{"formula": "monoclinic NaCa3GaAs2Te2", "sg": "P2_1/c, no. 14", "case": "V_Te^× center, under tellurium-rich conditions", "xc": "r²SCAN+rVV10", "E_form [eV]": 4.47}
{"formula": "orthorhombic ScW2N4", "sg": "Pnnm, no. 58", "case": "V_N^× center, under nitrogen-rich conditions", "xc": "DFT (r2SCAN)", "E_form [eV]": 1.53}
{"formula": "monoclinic NaBiS2", "sg": "C2/c, no. 15", "case": "V_Bi^× center, under bismuth-rich conditions", "xc": "r²SCAN+rVV10", "E_form [eV]": 3.31}
{"formula": "monoclinic Ca2PtTiSi2O10", "sg": "Pc, no. 7", "case": "V_O^× center, under oxygen-rich conditions", "xc": "DFT (r2SCAN)", "E_form [eV]": 2.11}